| formula | symmetry | case | theory | total magnetic moment per atom [μB/atom] |
|---|---|---|---|---|
| Fe2RhAl | P4/mmm | - | DFT-PBEsol | 1.11 |
| Mn3Co3Pt2 | P-4m2 | +1% uniaxial strain along [001], other dimensions held | DFT-PBE | 1.86 |